First-principles data

Within HSE06, Fe on La's site in hexagonal La2O3 (space group P-3m1) (remark: this method missed its lab check on levels) is found to have a zero-phonon line for hole capture in charge state -1 of 3.12 eV, a dFC (hole capture, initial charge state -1) of 1.79 eV, an avg. phonon energy (h⁺ capture at q = -1) of 43 meV, a lower bound on the electron–phonon coupling strength (Huang–Rhys S) for hole capture at defect charge -1 of 41.9, a crossing-point barrier for nonradiative multiphonon hole capture by the center in charge state -1 of 0.25 eV and a peak emission energy Eem for hole capture at charge -1 (if radiative) of 1.34 eV.

Se on Sb's site in AlSb (space group F-43m) was studied in DD-RSH-CAM (remark: this method missed its lab check on levels), where its zero-phonon line for hole capture in charge state 0 equals 1.55 eV, its dFC (hole capture, initial charge state 0) equals 0.09 eV, its peak emission energy Eem for hole capture at charge 0 (if radiative) equals 1.46 eV and its full width at half maximum of the emission band at 300 K for hole capture at charge 0 equals 0.16 eV.

Within r2SCAN with HSE06 band edges, Co on Hf's site in HfZrO4 (space group P-1) (an ordered alloy) (remark: this method missed its lab check on levels) is found to have a ZPL energy for electron capture by the -1 charge state of 3.01 eV, a Franck–Condon shift for electron capture at charge -1 of 0.83 eV, a mean phonon energy of the q → q − 1 electron-capture transition with q = -1 of 70 meV, a Huang–Rhys factor S (lower bound, electron capture, q = -1) of 11.8, a classical barrier for nonradiative electron capture in the -1 charge state of 1.43 eV and an emission linewidth at 300 K for electron capture by the -1 charge state of 0.61 eV.

Within HSE06, the point defect Sr_In in w-indium(III) nitride (remark: an unsure finite-size correction; this method missed its lab check on levels) is found to have a zero-phonon line for hole capture in charge state -1 of 0.35 eV.

The point defect Ce_Sc in ordered Sc₀.₁₂₅Al₀.₈₇₅N (space group Cm, #8) (ordered alloy) was studied in HSE06 (remark: not checked against measurements), where its zero-phonon line for hole capture in charge state 0 equals 2.90 eV, its dFC (hole capture, initial charge state 0) equals 0.80 eV, its avg. phonon energy (h⁺ capture at q = 0) equals 84 meV, its lower bound on the electron–phonon coupling strength (Huang–Rhys S) for hole capture at defect charge 0 equals 9.6, its crossing-point barrier for nonradiative multiphonon hole capture by the center in charge state 0 equals 1.37 eV and its peak emission energy Eem for hole capture at charge 0 (if radiative) equals 2.10 eV.

Within r2SCAN with HSE06 band edges, the point defect Ni_Al in luzonite-type Ga₀.₇₅Al₀.₂₅As (ordered alloy) (remark: this method missed its lab check on levels) is found to have a ZPL energy for electron capture by the 0 charge state of 1.08 eV, a Franck–Condon shift for electron capture at charge 0 of 0.16 eV, a mean phonon energy of the q → q − 1 electron-capture transition with q = 0 of 22 meV, a Huang–Rhys factor S (lower bound, electron capture, q = 0) of 7.5, a classical barrier for nonradiative electron capture in the 0 charge state of 1.31 eV and an emission linewidth at 300 K for electron capture by the 0 charge state of 0.22 eV.

Within r2SCAN+rVV10 with HSE06 band edges, the point defect W_Sb in stibnite antimony(III) sulfide (space group Pnma, #62) (Wyckoff position 4c, coordinated by 5 S at an average distance of 2.70 Å) (remark: a charge may not be stable) is found to have a zero-phonon line for hole capture in charge state +1 of 1.03 eV, a dFC (hole capture, initial charge state +1) of 0.30 eV, an avg. phonon energy (h⁺ capture at q = +1) of 32 meV, a lower bound on the electron–phonon coupling strength (Huang–Rhys S) for hole capture at defect charge +1 of 9.6, a crossing-point barrier for nonradiative multiphonon hole capture by the center in charge state +1 of 0.43 eV and a full width at half maximum of the emission band at 300 K for hole capture at charge +1 of 0.31 eV.

Within DD-RSH-CAM, Sr on In's site in InAlP2 (space group P-4m2) (remark: this method missed its lab check on levels) is found to have a ZPL energy for electron capture by the 0 charge state of 1.88 eV, a Franck–Condon shift for electron capture at charge 0 of 0.28 eV, a mean phonon energy of the q → q − 1 electron-capture transition with q = 0 of 30 meV, a Huang–Rhys factor S (lower bound, electron capture, q = 0) of 9.6, a classical barrier for nonradiative electron capture in the 0 charge state of 2.24 eV and a PL peak position for radiative electron capture by the 0 charge state of 1.59 eV.

The point defect Taᵢ in ordered Ga₀.₇₅Al₀.₂₅P (space group P4̄3m, #215) (ordered alloy) was studied in r2SCAN with HSE06 band edges (remark: a lower state may be missing), where its ZPL energy for electron capture by the +2 charge state equals 1.29 eV, its Franck–Condon shift for electron capture at charge +2 equals 0.14 eV, its mean phonon energy of the q → q − 1 electron-capture transition with q = +2 equals 29 meV, its Huang–Rhys factor S (lower bound, electron capture, q = +2) equals 4.9, its classical barrier for nonradiative electron capture in the +2 charge state equals 2.33 eV and its emission linewidth at 300 K for electron capture by the +2 charge state equals 0.21 eV.

The point defect Ru_Al in magnesium aluminum oxide spinel was studied in r2SCAN with HSE06 band edges, where its ZPL energy for electron capture by the +1 charge state equals 4.17 eV, its Franck–Condon shift for electron capture at charge +1 equals 0.95 eV, its mean phonon energy of the q → q − 1 electron-capture transition with q = +1 equals 86 meV, its Huang–Rhys factor S (lower bound, electron capture, q = +1) equals 10.9, its classical barrier for nonradiative electron capture in the +1 charge state equals 2.75 eV and its emission linewidth at 300 K for electron capture by the +1 charge state equals 0.70 eV.

The point defect Siᵢ in Al₇BN₈ (space group Cm, #8) (ordered alloy) was studied in r2SCAN with HSE06 band edges (remark: a lower state may be missing; the guest may have taken a host atom's site; an unsure finite-size correction), where its ZPL energy for electron capture by the +4 charge state equals 2.56 eV, its Franck–Condon shift for electron capture at charge +4 equals 0.94 eV, its mean phonon energy of the q → q − 1 electron-capture transition with q = +4 equals 82 meV, its Huang–Rhys factor S (lower bound, electron capture, q = +4) equals 11.5, its classical barrier for nonradiative electron capture in the +4 charge state equals 0.70 eV and its emission linewidth at 300 K for electron capture by the +4 charge state equals 0.68 eV.

The point defect Re_Si in silicon carbodiimide nitride (space group Aea2, #41) was studied in HSE06, where its ZPL energy for electron capture by the +1 charge state equals 3.45 eV, its Franck–Condon shift for electron capture at charge +1 equals 0.64 eV, its mean phonon energy of the q → q − 1 electron-capture transition with q = +1 equals 128 meV, its classical barrier for nonradiative electron capture in the +1 charge state equals 3.08 eV, its PL peak position for radiative electron capture by the +1 charge state equals 2.81 eV and its emission linewidth at 300 K for electron capture by the +1 charge state equals 0.68 eV.

The point defect Sb_Ga in ordered Ga₀.₈₇₅Al₀.₁₂₅As (space group F4̄3m, #216) (alloy with ordered site occupancy, 4a crystallographic site with 4 adjacent arsenic atoms, 2.46 Å away on average) was studied in DD-RSH-CAM, where its zero-phonon line for hole capture in charge state +1 equals 0.89 eV, its dFC (hole capture, initial charge state +1) equals 0.22 eV, its avg. phonon energy (h⁺ capture at q = +1) equals 22 meV, its lower bound on the electron–phonon coupling strength (Huang–Rhys S) for hole capture at defect charge +1 equals 10.0, its crossing-point barrier for nonradiative multiphonon hole capture by the center in charge state +1 equals 0.49 eV and its peak emission energy Eem for hole capture at charge +1 (if radiative) equals 0.67 eV.

Within HSE06, the point defect Pd_In in ordered In₀.₂₅Al₀.₇₅As (space group P4̄3m, #215) (ordered alloy) is found to have a ZPL energy for electron capture by the 0 charge state of 1.31 eV, a Franck–Condon shift for electron capture at charge 0 of 0.18 eV, a mean phonon energy of the q → q − 1 electron-capture transition with q = 0 of 28 meV, a Huang–Rhys factor S (lower bound, electron capture, q = 0) of 6.3, a classical barrier for nonradiative electron capture in the 0 charge state of 1.80 eV and a PL peak position for radiative electron capture by the 0 charge state of 1.13 eV.

Within HSE06, Ti on Zn's site in MgZnSe2 (space group P-4m2) (an ordered alloy) (remark: this method missed its lab check on levels) is found to have a zero-phonon line for hole capture in charge state 0 of 1.75 eV, a dFC (hole capture, initial charge state 0) of 0.39 eV, an avg. phonon energy (h⁺ capture at q = 0) of 29 meV, a lower bound on the electron–phonon coupling strength (Huang–Rhys S) for hole capture at defect charge 0 of 13.7, a crossing-point barrier for nonradiative multiphonon hole capture by the center in charge state 0 of 1.15 eV and a peak emission energy Eem for hole capture at charge 0 (if radiative) of 1.35 eV.

Within r2SCAN with HSE06 band edges, Mn on Al's site in GaAl3P4 (space group P-43m) (an ordered alloy) (remark: this method missed its lab check on levels) is found to have a ZPL energy for electron capture by the 0 charge state of 1.49 eV, a Franck–Condon shift for electron capture at charge 0 of 0.25 eV, a mean phonon energy of the q → q − 1 electron-capture transition with q = 0 of 36 meV, a Huang–Rhys factor S (lower bound, electron capture, q = 0) of 7.0, a classical barrier for nonradiative electron capture in the 0 charge state of 1.55 eV and an emission linewidth at 300 K for electron capture by the 0 charge state of 0.29 eV.